r2SCAN gives polar orthorhombic (Pca21) HfO2 with Sr on 6.25% of the cation sites and compensating vacancies on 3.12% of the O sites ((111) film at 0% biaxial strain, one quasi-random Hf30Sr2O62 cell, single domain, axis 1 the long one and 3 along the polarization as counted from fluorite) (remark: not checked against measurements) an elastic constant C44 of 90 GPa, an elastic constant C55 of 76 GPa and an elastic constant C66 of 107 GPa.